- Mo2C (space group Pbcn), vacancy-mediated migration of Ir, on Mo's site, paired with a vacancy of Mo, axes a < c < b: RPBE on r2SCAN geometries (remark: not checked against measurements; activation energies built on it missed their lab check) migration barrier (along [001]) 2.65 eV, upper bound on the migration barrier (within the (010) plane) 2.75 eV, upper bound on the migration barrier (in all three dimensions) 2.87 eV, top of the highest hop in which the guest moves (above the lowest guest-vacancy pair) 2.27 eV
- bare amorphous InGaZnO4, reaction WF6 → WF5* + F* (dissociative adsorption), 1.16 nm² cell: r2SCAN+rVV10 (remark: not checked against measurements; one patch of a glass that a learned potential made; other bonds change too) reaction energy (from the separated reactants to the product) -2.59 eV
- GaN, Sn_Ga-B_Ga associate, charge +1, C1 symmetry, local vibrational mode: the highest of 7: r2SCAN (remark: may lie within the host's longitudinal optical band) share of the mode's kinetic energy (on the defect's B) 0.46, share of the mode's kinetic energy (on an N 1.67 Å from the defect's B) 0.10, share of the mode's kinetic energy (on an N 1.70 Å from the defect's B) 0.09, share of the mode's kinetic energy (on an N 1.65 Å from the defect's B) 0.08, share of the mode's kinetic energy (on an N 1.63 Å from the defect's B) 0.04, angle of the motion from the c axis (for the defect's B) 73 degrees
- CH3O adsorbed on Ru(10-15) precovered with 1.8 acac per nm², 1.69 nm² cell, acac: acetylacetonate: rev-vdW-DF2 shortest bond from adsorbate O to surface Ru 2.06 Å, C-H bond length within the adsorbate 1.10 Å, C-O bond length within the adsorbate 1.44 Å
- pristine Pt(111), O atom (bonded to Mo, and to Pt of the surface) of intact adsorbed MoO2Cl2, coverage 0.94 per nm²: r2SCAN ΔSCF on r2SCAN+rVV10 geometries (remark: its lab check passed, but had no case like this; partly dissociated, with a bond stretched by over 18%) core-level O 1s binding energy (from the Fermi level, calibrated to one measured line) 529.77 eV
- CF2 adsorbed at a fluorinated α-Al2O3(1-102) surface carrying 8.2 singly coordinated and 8.2 bridging F atoms per nm², coverage 0.82 per nm², intact: r2SCAN+rVV10 (remark: not checked against measurements; the surface is metastable, as it has a lower form; a bond of the surface opens) adsorption energy (negative if bound) -1.66 eV
- HfC (space group Fm-3m), dissolved Nb, rich limits set by the pure elements or spontaneous vacancies, ignoring other compounds: RPBE on r2SCAN geometries (remark: the same calculation in r2SCAN missed its lab check) equilibrium activation energy of diffusion by Hf vacancies, from its most stable site (Hf-rich) 12.98 eV, equilibrium activation energy of diffusion by Hf vacancies, from its most stable site (C-rich) 11.86 eV
- cubic Y2O3 (space group Ia-3), point defect Co_Y, on the Y site with 6 O neighbours at a mean 2.28 Å, net spin 6 μB at charge +2 and 5 μB at charge +1, in a metastable form at charge +1: DD-r2SCAN (remark: the same atoms are lower as another defect; the spin is unsure; a lower electronic state was found; the host also self-traps holes; from an extrapolated curve; such barriers missed their lab check, and real ones can be far lower) classical capture barrier from the configuration-coordinate curves (hole capture at charge +1) 0.01 eV
- Si, S_Si-Pt_Si associate, charge -1, spin 1/2, about Cs symmetry, nucleus: Si with 3 Si at 2.34 to 2.52 Å, 1 S at 2.66 Å and 1 Pt at 2.79 Å, 2.79 Å from the atom with the most spin: HSE06 (remark: this charge is never the stable one; the isotropic part lacks core polarization) isotropic ²⁹Si hyperfine coupling a 17.6 MHz, axial ²⁹Si hyperfine coupling b (A∥ = a + 2b) 0.51 MHz
- reaction Ni(CH2CHCH2)Cp(g) + 21/2 O2(g) → Ni(s) + 8 CO2(g) + 5 H2O(g): RPBE//rev-vdW-DF2 (remark: this method missed its lab check, putting depositions too far uphill) electronic reaction energy -44.06 eV, reaction free energy with each gas at 1 bar (200 °C) -44.42 eV, reaction free energy with each gas at 1 bar (300 °C) -44.56 eV, reaction free energy with each gas at 1 bar (400 °C) -44.71 eV
- diffusion of the interstitial H in bulk Pnma NiSi: RPBE+D4 (remark: the same calculation in r2SCAN missed its lab check) migration barrier 0.37 eV
- monoclinic HfO2 (space group P21/c), Sc on Hf's site next to Ta on Hf's site, charge 0, atom: Ta with 7 O at 1.93 to 2.22 Å, part of the defect: HSE06 ΔSCF on r2SCAN geometries (remark: such values missed their lab check, which had only other elements; the frozen core may make Ta's shifts 10 to 20% too large) core-level Ta 4f binding-energy shift (relative to Ta on Hf's site at charge +1) -0.29 eV
- gas-phase dissociation Sn(iPr)(NMe2)⁺ → Sn(iPr) + NMe2⁺ (rearranged): ωB97M-V//ωB97X-D3(BJ) (remark: not checked against measurements) dissociation energy at 0 K 1.20 eV
- 2H-WSe2, O_Se-Cl_Se associate, 2H polytype, at the measured lattice, charge +1, C3v symmetry: PBEsol mean distance from O to 3 W neighbours (for the defect's O) 2.057 Å, mean distance from Cl to 3 W neighbours (for the defect's Cl) 2.475 Å
- lone magnesium adatom on bare cubic-phase TaN(100) with a distorted structure: transition-state theory on rev-vdW-DF2 (remark: the same calculation in r2SCAN+rVV10 missed its lab check on barriers; a soft, vacancy-free slab, unlike the real crystal) rate per path of hopping in the easiest direction (25 °C) 1.5e+08 s⁻¹, rate per path of hopping in the easiest direction (100 °C) 1.1e+09 s⁻¹, rate per path of hopping in the easiest direction (250 °C) 1.2e+10 s⁻¹, rate per path of hopping in the easiest direction (400 °C) 4.3e+10 s⁻¹
- the transition state of the gas-phase addition Mo((CH3)3CN)2Cl2 + SiH4 → MoH(SiH3NC(CH3)3)((CH3)3CN)Cl2, singlet path: ωB97X-D3(BJ) Si-H distance (breaking bond) 1.66 Å, Si-H Mayer bond order (breaking bond) 0.49, Mo-H distance (forming bond) 1.90 Å, Mo-H Mayer bond order (forming bond) 0.41, Si-N distance (forming bond) 2.01 Å, Si-N Mayer bond order (forming bond) 0.57